Simulation summary

formula	space group	case	functional	remark	surface energy [J/m2]	experiment
Co$_{8}$N (111) surface	Fm$\bar{3}$m	4.1 Å slab	HSE06	doubtful: it includes the strain energy of another functional's geometry	1.9	-
Ta$_{4}$In (001) surface	I4/m	5.2 Å slab	PBEsol	-	2.5	-
La2AuAl6Ge4	R-3m	(10-11) surface, 11.0 Å film	GAM	doubtful: it includes the strain energy of another functional's geometry	0.7	-
hcp tin (0001) surface	-	10.7 Å slab	HSE12	doubtful: it includes the strain energy of another functional's geometry	0.4	Sn (I41/amd): mean surface energy = 0.685 J/m² (at the melting point)
PdHg (001) surface	P2$_{1}$3	7.8 Å slab	HSEsol+SOC	doubtful: it includes the strain energy of another functional's geometry	0.9	-
Ta$_{5}$W$_{4}$Mo (110) surface	P4/mmm	9.1 Å slab	r2SCAN	-	3.0	-
CaCoNiGe$_{2}$ (100) surface	I$\bar{4}$m2	7.9 Å slab	r2SCAN	-	1.4	-
TaAu$_{5}$ (110) surface	C2/m	11.1 Å slab	r2SCAN	-	1.3	-
AuCu2Sn3	R-3	(11-20) surface, 10.9 Å film	r2SCAN+SOC	doubtful: it includes the strain energy of another functional's geometry	0.8	-
alpha-cristobalite silicon dioxide (101) surface	P4$_{1}$2$_{1}$2	12.3 Å slab	r2SCAN	-	0.6	SiO2 (phase not stated): mean surface energy = 0.3 J/m²
LaAg4Al2	I4/mmm	(100) surface, 7.0 Å film	HSE06	doubtful: it includes the strain energy of another functional's geometry	1.0	-
KLiZnO$_{2}$ (100) surface	C2/m	9.3 Å slab	HSE06	-	0.6	-
Cd$_{5}$HgO$_{6}$ (010) surface	C2/m	5.0 Å slab	PET-MAD-S 1.6 (machine-learned potential)	-	1.6	-
Mg$_{5}$Rh$_{4}$In (110) surface	P4/mmm	4.4 Å slab	r2SCAN	-	1.4	-
Pb$_{4}$SnSe$_{2}$Te$_{3}$ (010) surface	Imm2	6.3 Å slab	HSE06	-	0.1	-
SrSnS$_{2}$ (100) surface	P2$_{1}$/m	8.4 Å slab	optB86b-vdW	doubtful: it includes the strain energy of another functional's geometry	0.6	-